First-principles data

We ran r²SCAN+rVV10 on orthorhombic SrLaAgTeS2 in Cmcm and found that its average Bader charge of Ag is 0.07 e, its average Bader charge of Sr is 1.54 e, its average Bader charge of La is 1.85 e, its average Bader charge of Te is -0.98 e and its average Bader charge of S is -1.24 e.
We ran r²SCAN+rVV10 on monoclinic Ag5SbTe6 in C2/m and found that its average Bader charge of Ag is 0.19 e, its average Bader charge of Sb is 0.57 e and its average Bader charge of Te is -0.25 e.
When α-MnSO4 is calculated with r²SCAN+U, the average Bader charge of Mn is 1.65 e, the average Bader charge of S is 4.10 e and the average Bader charge of O is -1.44 e.
We ran r²SCAN+rVV10 on r-BS and found that its average Bader charge of B is 1.12 e and its average Bader charge of S is -1.12 e.
When orthorhombic TiRuRhPt in Pmmm is calculated with r2SCAN meta-GGA, the average Bader charge of Ti is 1.57 e, the average Bader charge of Ru is -0.23 e, the average Bader charge of Rh is -0.43 e and the average Bader charge of Pt is -0.92 e.
We ran r²SCAN+rVV10 on orthorhombic C2H9B7Sb2 in Pna21 and found that its average Bader charge of B is 0.91 e, its average Bader charge of C is -1.77 e, its average Bader charge of Sb is 0.66 e and its average Bader charge of H is -0.46 e.
When cubic Y7Mg in Fm-3m is calculated with r2SCAN meta-GGA, the average Bader charge of Mg is -1.12 e.
We ran r²SCAN+rVV10 on monoclinic Tl4ScCl7 in C2/m and found that its average Bader charge of Tl is 0.74 e, its average Bader charge of Sc is 2.01 e and its average Bader charge of Cl is -0.71 e.
When orthorhombic Ca3Si4 in Immm is calculated with r2SCAN meta-GGA, the average Bader charge of Ca is 1.33 e and the average Bader charge of Si is -1.00 e.
When tetragonal LaMgCdGe2 in I-4m2 is calculated with r2SCAN meta-GGA, the average Bader charge of La is 1.47 e, the average Bader charge of Mg is 1.53 e, the average Bader charge of Cd is -0.33 e and the average Bader charge of Ge is -1.34 e.
We ran r2SCAN meta-GGA on rhombohedral Rh3Zn4 in R-3 and found that its average Bader charge of Rh is -0.54 e and its average Bader charge of Zn is 0.40 e.
We ran r²SCAN+rVV10 on Lu2GeI2 in R-3m and found that its average Bader charge of Lu is 1.74 e, its average Bader charge of Ge is -2.09 e and its average Bader charge of I is -0.70 e.
When orthorhombic BaPt2In5 in Immm is calculated with r2SCAN meta-GGA, the average Bader charge of Ba is 1.30 e, the average Bader charge of Pt is -1.38 e and the average Bader charge of In is 0.29 e.
We ran r²SCAN+rVV10 on C8H18O4S4 in C2/c and found that its average Bader charge of C is -0.04 e, its average Bader charge of H is 0.04 e, its average Bader charge of O is -1.34 e and its average Bader charge of S is 1.23 e.
We ran r2SCAN meta-GGA on orthorhombic Sc2Pt6Al15 in Cmcm and found that its average Bader charge of Sc is 1.51 e, its average Bader charge of Pt is -4.61 e and its average Bader charge of Al is 1.64 e.
When PtGaCrO6 in P42nm is calculated with r2SCAN meta-GGA, the average Bader charge of Pt is 1.84 e, the average Bader charge of Ga is 2.05 e, the average Bader charge of Cr is 2.14 e and the average Bader charge of O is -1.00 e.
When monoclinic BiSnSe in Cm is calculated with r²SCAN+rVV10, the average Bader charge of Bi is 0.11 e, the average Bader charge of Sn is 0.73 e and the average Bader charge of Se is -0.84 e.
When rhombohedral CaZr(BO3)2 in R-3 is calculated with r2SCAN meta-GGA, the average Bader charge of Ca is 1.67 e, the average Bader charge of Zr is 2.77 e, the average Bader charge of B is 2.42 e and the average Bader charge of O is -1.55 e.
When Co4Al in I4/m is calculated with r2SCAN meta-GGA, the average Bader charge of Co is -0.47 e and the average Bader charge of Al is 1.89 e.
When orthorhombic Sr2NiAg in Amm2 is calculated with r2SCAN meta-GGA, the average Bader charge of Sr is 1.25 e, the average Bader charge of Ni is -1.22 e and the average Bader charge of Ag is -1.28 e.
We ran r2SCAN meta-GGA on hexagonal Hf2Si in P-62m and found that its average Bader charge of Hf is 1.02 e and its average Bader charge of Si is -2.05 e.
We ran r2SCAN meta-GGA on CaGa3Al4 in P4/mmm and found that its average Bader charge of Ca is 1.40 e, its average Bader charge of Ga is -1.93 e and its average Bader charge of Al is 1.09 e.
We ran r2SCAN meta-GGA on rhombohedral Cr3Mn2Ga2 in R-3m and found that its average Bader charge of Cr is 0.22 e, its average Bader charge of Mn is 0.16 e and its average Bader charge of Ga is -0.49 e.
When orthorhombic Ta3Mo13 in Amm2 is calculated with r2SCAN meta-GGA, the average Bader charge of Ta is 0.52 e and the average Bader charge of Mo is -0.12 e.
When tetragonal V5GaSi2 in I4/mcm is calculated with r2SCAN meta-GGA, the average Bader charge of V is 0.73 e, the average Bader charge of Ga is -1.13 e and the average Bader charge of Si is -1.25 e.
We ran r2SCAN meta-GGA on monoclinic KCu4AsS4 in P21 and found that its average Bader charge of K is 0.83 e, its average Bader charge of Cu is 0.44 e, its average Bader charge of As is 0.71 e and its average Bader charge of S is -0.83 e.
We ran r²SCAN+rVV10 on orthorhombic AsS in P212121 and found that its average Bader charge of As is 0.60 e and its average Bader charge of S is -0.60 e.
When hexagonal LaCuSi in P-6m2 is calculated with r2SCAN meta-GGA, the average Bader charge of La is 1.53 e, the average Bader charge of Cu is -0.56 e and the average Bader charge of Si is -0.97 e.
We ran r2SCAN meta-GGA on monoclinic CaBi3O(PO4)3 in P21/m and found that its average Bader charge of Ca is 1.71 e, its average Bader charge of Bi is 2.08 e, its average Bader charge of P is 3.86 e and its average Bader charge of O is -1.50 e.
We ran r2SCAN meta-GGA on half-Heusler TiNiSn and found that its average Bader charge of Ti is 1.40 e, its average Bader charge of Ni is -1.16 e and its average Bader charge of Sn is -0.24 e.
When monoclinic FrTaBr6 in C2/c is calculated with r²SCAN+rVV10, the average Bader charge of Fr is 0.88 e, the average Bader charge of Ta is 2.33 e and the average Bader charge of Br is -0.53 e.
When tetragonal CoNiPt4 in P4/mmm is calculated with r2SCAN meta-GGA, the average Bader charge of Co is 0.65 e, the average Bader charge of Ni is 0.50 e and the average Bader charge of Pt is -0.29 e.